{"formula": "AlN", "sg": "Fm-3m", "xc": "GGA-PBEsol", "effective mass of electrons [m0]": 0.39}
{"formula": "Au2BaGeS2Se2", "sg": "P2_12_12", "case": "on the lattice of SrAu2GeS2Se2", "xc": "GGA-PBEsol", "effective mass of electrons [m0]": 0.26}